OFR2 run on monoclinic Pb7SnS4Se4 (P2/m), neutral Se monovacancy (VSe), supercell size: 32 atoms, reference: pure elements (remark: doubtful) finished: E_form = 2.33 eV
r2SCAN run on tetragonal uranium oxyselenide (P4/nmm), neutral U monovacancy (VU), supercell size: 24 atoms, reference: pure elements (remark: doubtful: it includes the strain energy of another functional's geometry) finished: E_form = 2.66 eV
OFR2 run on rhombohedral Fe7Ni (R-3m), neutral Ni monovacancy (VNi), 32-atom supercell, Fe-rich conditions (remark: doubtful: it includes the strain energy of another functional's geometry) finished: E_form = 2.16 eV
r2SCAN run on tetragonal In6AlSb7 (I-4m2), neutral In monovacancy (VIn) (site 2 of 3), supercell size: 28 atoms, reference: pure elements finished: E_form = 2.96 eV
PET-OMAD-S (machine-learned potential) run on TiTaWMo (F-43m), neutral Mo-on-W antisite, 32-atom cell, from the pure elements finished: E_form = -0.23 eV
PBEsol run on rhombohedral Mg4ZrNb3N8 (R-3m), neutral Nb monovacancy (VNb), supercell size: 32 atoms, reference: pure elements finished: E_form = 5.34 eV
r2SCAN run on orthorhombic HfCoSi (Pnma), neutral Hf antisite on the Co site (HfCo), supercell size: 24 atoms, reference: pure elements finished: E_form = 2.63 eV
PBEsol run on triclinic YRuAl11 (P-1), neutral Al monovacancy (VAl) (next to 8 Al and 2 Ru), supercell size: 26 atoms, reference: pure elements finished: E_form = 0.45 eV
r2SCAN+D3(BJ) run on Zr3SSe4Te (P3m1), neutral Te vacancy, 36-atom cell, from the pure elements finished: E_form = 3.05 eV
PET-MAD-S 1.6 (machine-learned potential) run on tetragonal Pd2Ge (I4/mmm), neutral Pd monovacancy (VPd), 24-atom supercell, Pd-rich conditions (remark: doubtful: it relaxed to a cell whose proportions differ from the given one's by over 8%) finished: E_form = 1.40 eV
MS-PBEl run on In2Ga5As5Sb2 (Cm), neutral Ga interstitial, 42-atom cell, from the pure elements (remark: doubtful: it includes the strain energy of another functional's geometry) finished: E_form = 1.86 eV
PBEsol run on InSbSSe2, neutral Se antisite on the In site (SeIn) in a sheet, supercell size: 35 atoms, reference: pure elements (remark: doubtful: the cell isn't fully relaxed) finished: E_form = 2.18 eV
HSE06 run on Ga3Al3P4As2 (P3m1), neutral As-on-Al antisite (site 1 of 3), 48-atom cell, from the pure elements (remark: doubtful: it includes the strain energy of another functional's geometry) finished: E_form = 2.95 eV
N12 run on monoclinic Ba2LaYSe4 (P2/m), neutral Y antisite on the Ba site (YBa) (site 2 of 2), supercell size: 32 atoms, reference: pure elements (remark: doubtful: it includes the strain energy of another functional's geometry) finished: E_form = 1.10 eV
r2SCAN run on cubic K2ZrTaO6 (Fm-3m), neutral interstitial N (N_i), supercell size: 30 atoms, reference: pure elements (remark: doubtful) finished: E_form = 0.40 eV
HSE06 run on tetragonal KCaAs (P4/nmm), neutral As monovacancy (VAs), supercell size: 24 atoms, reference: pure elements (remark: doubtful: it includes the strain energy of another functional's geometry) finished: E_form = 4.02 eV
PBEsol run on Cd4Hg2SSe5 (R3), neutral Cd vacancy (site 1 of 2), 24-atom cell, from the pure elements finished: E_form = 3.21 eV
HSE06 run on orthorhombic HgZnTe2 (C222), neutral Te antisite on the Zn site (TeZn) (site 2 of 2), supercell size: 24 atoms, reference: pure elements (remark: doubtful: it includes the strain energy of another functional's geometry) finished: E_form = 2.86 eV
SOGGA run on tetragonal RhCoP (P4/nmm), neutral Co monovacancy (VCo), supercell size: 24 atoms, reference: pure elements (remark: doubtful: it includes the strain energy of another functional's geometry) finished: E_form = 1.34 eV
PBEsol run on rhombohedral In6AlAs4Sb3 (R3m), neutral In monovacancy (VIn) (site 1 of 6), supercell size: 42 atoms, reference: pure elements (remark: doubtful: it relaxed to a cell whose proportions differ from the given one's by over 8%) finished: E_form = 1.81 eV
PBEsol run on Sc3Si5 (P31m), neutral Si interstitial, 24-atom cell, Sc-rich finished: E_form = 2.83 eV
r2SCAN+D3(BJ)-ATM run on monoclinic Ga5As2Sb3 (Cm), neutral Ga monovacancy (VGa) (site 3 of 5), supercell size: 30 atoms, reference: pure elements (remark: doubtful) finished: E_form = 2.86 eV
HSE06 run on Y3Cu4Si2 (C2/m), neutral Y vacancy (site 1 of 2), 27-atom cell, from the pure elements (remark: doubtful: it includes the strain energy of another functional's geometry) finished: E_form = 4.07 eV
HSE06 run on Mo3Cr (Pm-3n), neutral Mo-on-Cr antisite, 32-atom cell, Mo-rich (remark: doubtful: it includes the strain energy of another functional's geometry) finished: E_form = 0.55 eV
HSE06 run on vacancy-ordered double perovskite cesium tellurium bromide, neutral Br monovacancy (VBr), supercell size: 36 atoms, reference: pure elements (remark: doubtful: it includes the strain energy of another functional's geometry) finished: E_form = 1.44 eV
r2SCAN+SOC run on tetragonal SrMgIn2Al (I-4m2), neutral Al monovacancy (VAl), supercell size: 25 atoms, reference: pure elements (remark: doubtful: it includes the strain energy of another functional's geometry) finished: E_form = 1.43 eV
HSE06 run on triclinic Ga7N2P2As3 (P1), neutral Ga monovacancy (VGa) (site 4 of 7), supercell size: 28 atoms, reference: pure elements (remark: doubtful: it includes the strain energy of another functional's geometry) finished: E_form = 3.40 eV
MACE-MPA-0 (machine-learned potential) run on monoclinic Y3Ni7Ge4 (C2/m), neutral Ni antisite on the Ge site (NiGe) (6-fold site), supercell size: 28 atoms, reference: pure elements finished: E_form = 1.31 eV
LDA run on monoclinic Ca3Pt2Ge3 (P21/m), neutral Ge monovacancy (VGe) (9-fold site), supercell size: 32 atoms, reference: pure elements (remark: doubtful: it includes the strain energy of another functional's geometry) finished: E_form = 2.20 eV
r2SCAN+rVV10 run on orthorhombic Sr3GeSe4 (Pmn21), neutral interstitial O (O_i), supercell size: 32 atoms, reference: pure elements finished: E_form = -1.58 eV
r2SCAN run on In5GaAs3Sb3 (P3m1), neutral In vacancy (site 4 of 5), 36-atom cell, from the pure elements finished: E_form = 3.74 eV
PBEsol run on monoclinic GaAl7N4P4 (Cm), neutral Ga antisite on the Al site (GaAl) (site 1 of 7), supercell size: 48 atoms, reference: pure elements finished: E_form = 1.46 eV